Computed values

According to rev-vdW-DF2, an ordered monolayer of the thiol C18H38S (R-SH → RS* + ½ H2, R = octadecyl) on bare CoSi2(111), ending in a Si-Co-Si trilayer (molecular coverage 5.47 nm⁻², 2 per periodic cell) (remark: this kind of calculation missed its lab check; such changes were mostly too negative) has a work function change upon coating of -2.04 eV. At the r2SCAN+rVV10 on rev-vdW-DF2 geometries level, an ordered monolayer of the phosphonic acid C12H24F3O3P (R-PO(OH)2 → RPO3H* + H*, R = 12,12,12-trifluorododecyl, H* on a surface anion) on bare GaN(101̄0) surface (molecular coverage 3.04 nm⁻², 1 per periodic cell) (remark: this kind of calculation missed its lab check; such changes were mostly too negative; protons moved, so the layer isn't quite the equation's product) shows a ΔΦ (vacuum level shift, no band bending) of 1.24 eV.